Ti₂AlN [P6₃/mmc], -3% biaxial strain parallel to (0001)
functional: BLYP
density of states within about 0.2 eV of the Fermi level: 0.456 states/eV per atom